{"formula": "gaseous C5Me5H", "case": "name: pentamethylcyclopentadiene", "xc": "ωB97M-V//ωB97X-D3(BJ)", "energy change on structural relaxation of the cation after vertical ionization [eV]": -0.21}
{"formula": "gaseous TiCl3(NEtMe)", "case": "name: trichloro(ethylmethylamido)titanium", "xc": "ωB97M-V//ωB97X-D3(BJ)", "remark": "the ion is at best metastable", "energy change on structural relaxation of the cation after vertical ionization [eV]": -0.63}
{"formula": "gaseous WHF3", "case": "name: trifluorohydridotungsten", "xc": "ωB97M-V//ωB97X-D3(BJ)", "energy change on structural relaxation of the cation after vertical ionization [eV]": -0.56}
{"formula": "gaseous TaO2H", "case": "name: hydridodioxotantalum", "xc": "ωB97M-V//ωB97X-D3(BJ)", "E(cation, rearranged minimum) − E(cation, neutral geometry) [eV]": -2.90, "change in anion energy upon geometry optimization from the neutral structure [eV]": -0.13}
{"formula": "gaseous Zr(SH)2", "case": "name: bis(sulfanyl)zirconium", "xc": "ωB97M-V//ωB97X-D3(BJ)", "remark": "a ground state's spin is unsure", "energy change on structural relaxation of the cation after vertical ionization [eV]": -0.21, "change in anion energy upon geometry optimization from the neutral structure [eV]": -0.17}
{"formula": "gaseous HfCpBr3", "case": "name: tribromo(cyclopentadienyl)hafnium", "xc": "ωB97M-V//ωB97X-D3(BJ)", "energy change on structural relaxation of the cation after vertical ionization [eV]": -0.35, "change in anion energy upon geometry optimization from the neutral structure [eV]": -0.36}
{"formula": "gaseous Ir(thd)(CO)2", "case": "name: dicarbonyl(2,2,6,6-tetramethyl-3,5-heptanedionato)iridium", "xc": "ωB97M-V//ωB97X-D3(BJ)", "energy change on structural relaxation of the cation after vertical ionization [eV]": -0.26, "change in anion energy upon geometry optimization from the neutral structure [eV]": -0.23}
{"formula": "gaseous Zn(NHMe)", "case": "name: (methylamido)zinc", "xc": "ωB97M-V//ωB97X-D3(BJ)", "remark": "a ground state's spin is unsure; spin-contaminated; the ion is at best metastable", "energy change on structural relaxation of the cation after vertical ionization [eV]": -0.11}
{"formula": "gaseous Ni(MeCp)(allyl)", "case": "name: (allyl)(methylcyclopentadienyl)nickel", "xc": "ωB97M-V//ωB97X-D3(BJ)", "E(cation, rearranged minimum) − E(cation, neutral geometry) [eV]": -0.31}
{"formula": "gaseous CH2=CHCN", "case": "name: acrylonitrile", "xc": "ωB97M-V//ωB97X-D3(BJ)", "energy change on structural relaxation of the cation after vertical ionization [eV]": -0.19}
{"formula": "gaseous Mg(CF3)2", "case": "name: bis(trifluoromethyl)magnesium", "xc": "ωB97M-V//ωB97X-D3(BJ)", "E(cation, rearranged minimum) − E(cation, neutral geometry) [eV]": -1.22, "change in anion energy upon geometry optimization from the neutral structure [eV]": -0.92}
{"formula": "gaseous IrH(PF3)", "case": "name: hydrido(trifluorophosphine)iridium", "xc": "ωB97M-V//ωB97X-D3(BJ)", "energy change on structural relaxation of the cation after vertical ionization [eV]": -0.28, "change in anion energy upon geometry optimization from the neutral structure [eV]": -1.04}
{"formula": "gaseous RhH(PF3)4", "case": "name: hydridotetrakis(trifluorophosphine)rhodium", "xc": "ωB97M-V//ωB97X-D3(BJ)", "energy change on structural relaxation of the cation after vertical ionization [eV]": -1.27}
{"formula": "gaseous NbH", "case": "name: niobium monohydride", "xc": "ωB97M-V//ωB97X-D3(BJ)", "energy change on structural relaxation of the cation after vertical ionization [eV]": -0.02}
{"formula": "gaseous Ir(Me-amd)(C2H4)", "case": "name: (N,N'-dimethylacetamidinato)(ethylene)iridium", "xc": "ωB97M-V//ωB97X-D3(BJ)", "energy change on structural relaxation of the cation after vertical ionization [eV]": -0.31}
{"formula": "gaseous TeHBr", "case": "name: bromohydridotellurium", "xc": "ωB97M-V//ωB97X-D3(BJ)", "energy change on structural relaxation of the cation after vertical ionization [eV]": -0.05, "change in anion energy upon geometry optimization from the neutral structure [eV]": -1.02}
{"formula": "gaseous PtH", "case": "name: platinum monohydride", "xc": "ωB97M-V//ωB97X-D3(BJ)", "remark": "spin-contaminated; the ion may have a lower form", "energy change on structural relaxation of the cation after vertical ionization [eV]": -0.01}
{"formula": "gaseous TaCl4(NSi2H6)", "case": "name: tetrachloro(disilylamido)tantalum", "xc": "ωB97M-V//ωB97X-D3(BJ)", "energy change on structural relaxation of the cation after vertical ionization [eV]": -1.13, "change in anion energy upon geometry optimization from the neutral structure [eV]": -0.31}
{"formula": "gaseous CoCl2", "case": "name: cobalt dichloride", "xc": "ωB97M-V//ωB97X-D3(BJ)", "energy change on structural relaxation of the cation after vertical ionization [eV]": -0.10, "change in anion energy upon geometry optimization from the neutral structure [eV]": -0.06}
{"formula": "gaseous Co(C2H4)2", "case": "name: bis(ethylene)cobalt", "xc": "ωB97M-V//ωB97X-D3(BJ)", "remark": "spin-contaminated", "energy change on structural relaxation of the cation after vertical ionization [eV]": -0.29}
{"formula": "gaseous InEt", "case": "name: ethylindium", "xc": "ωB97M-V//ωB97X-D3(BJ)", "energy change on structural relaxation of the cation after vertical ionization [eV]": -0.27}
{"formula": "gaseous FeBr(CO)", "case": "name: bromo(carbonyl)iron", "xc": "ωB97M-V//ωB97X-D3(BJ)", "energy change on structural relaxation of the cation after vertical ionization [eV]": -0.74}
{"formula": "gaseous MgH(iPr)", "case": "name: hydrido(isopropyl)magnesium", "xc": "ωB97M-V//ωB97X-D3(BJ)", "energy change on structural relaxation of the cation after vertical ionization [eV]": -0.62}
{"formula": "gaseous Si(NH2)", "case": "name: amidosilicon", "xc": "ωB97M-V//ωB97X-D3(BJ)", "energy change on structural relaxation of the cation after vertical ionization [eV]": -0.06}
{"formula": "gaseous RuO2(OH)2", "case": "name: dihydroxodioxoruthenium", "xc": "ωB97M-V//ωB97X-D3(BJ)", "energy change on structural relaxation of the cation after vertical ionization [eV]": -0.35, "change in anion energy upon geometry optimization from the neutral structure [eV]": -0.44}
{"formula": "gaseous Ru(chd)", "case": "name: (1,3-cyclohexadiene)ruthenium", "xc": "ωB97M-V//ωB97X-D3(BJ)", "energy change on structural relaxation of the cation after vertical ionization [eV]": -0.19, "change in anion energy upon geometry optimization from the neutral structure [eV]": -0.01}
{"formula": "gaseous RuO2Cl2", "case": "name: dichlorodioxoruthenium", "xc": "ωB97M-V//ωB97X-D3(BJ)", "energy change on structural relaxation of the cation after vertical ionization [eV]": -0.23, "change in anion energy upon geometry optimization from the neutral structure [eV]": -0.41}
{"formula": "gaseous Hf(NH2)(NMe2)", "case": "name: amido(dimethylamido)hafnium", "xc": "ωB97M-V//ωB97X-D3(BJ)", "energy change on structural relaxation of the cation after vertical ionization [eV]": -0.23}
{"formula": "gaseous WH6", "case": "name: tungsten hexahydride", "xc": "ωB97M-V//ωB97X-D3(BJ)", "E(cation, rearranged minimum) − E(cation, neutral geometry) [eV]": -2.33, "change in anion energy upon geometry optimization from the neutral structure [eV]": -0.55}
{"formula": "gaseous 4-MeC6H4NH2", "case": "name: 4-methylaniline", "xc": "ωB97M-V//ωB97X-D3(BJ)", "energy change on structural relaxation of the cation after vertical ionization [eV]": -0.37}
{"formula": "gaseous InMe(OH)", "case": "name: hydroxo(methyl)indium", "xc": "ωB97M-V//ωB97X-D3(BJ)", "energy change on structural relaxation of the cation after vertical ionization [eV]": -1.02, "change in anion energy upon geometry optimization from the neutral structure [eV]": -0.31}
{"formula": "gaseous SnMeI", "case": "name: iodo(methyl)tin", "xc": "ωB97M-V//ωB97X-D3(BJ)", "energy change on structural relaxation of the cation after vertical ionization [eV]": -0.23, "change in anion energy upon geometry optimization from the neutral structure [eV]": -0.19}